Computed values

[RPBE ΔSCF on r2SCAN+rVV10 geometries] gaseous bismuth trichloride (BiCl3), Bi atom (bonded to 3 Cl), isolated molecule (remark: its lab check passed, but lacked some of these elements; its calibration, in a metal, may not carry over): core-level Bi 4f7/2 binding energy (from the vacuum level, calibrated to one measured line) = 166.50 eV